compound; functional; remark; result
C2/c Cu6Sn5(110) on Im-3m Fe(100); r2SCAN+rVV10; -; "work of separation 2.89 J/m²; shortest distance across 2.46 Å; contact potential 0.62 eV"
monolayer TiS₃/Sn (101); r2SCAN+rVV10; -; "unrelaxed work of separation 0.436 J/m²; spacing 3.031 Å; work function of the contact 4.233 eV; change of vacuum level on adding the sheet 0.731 eV"
monoclinic Al₂O₃ (100)/MnO₂ (100); r2SCAN+rVV10; -; "work of separation 1.10 J/m²; shortest distance across 1.80 Å; interface dipole -1.03 eV"
Yb3Ge5 on Ga2AsP(110); r2SCAN with HSE06 band edges; "this method failed a lab check: a barrier's change between two contacts on one III–V crystal; this method failed a lab check: a barrier's change between two nitrides or other such compounds on Si or Ge"; "electron barrier 0.91 eV; hole barrier 0.90 eV"
amorphous HfSiO₄–crystalline Hf₃Ta interface, with 7 interfacial O atoms per nm²; r2SCAN with HSE06 band edges; "a learned potential made the glass; doubtful"; hole barrier 4.654 eV
HfGe/diamond (110); r²SCAN; -; interface energy 3.72 J/m²
HfMo₂ (111)/BeO (0001)A; r2SCAN+rVV10; this method failed a lab check: work of separation; work of separation 3.10 J/m²
HoNiSb (110)/K₂O (110); r2SCAN+rVV10; -; "work of separation 1.97 J/m²; shortest distance across 2.11 Å; interface dipole 3.40 eV"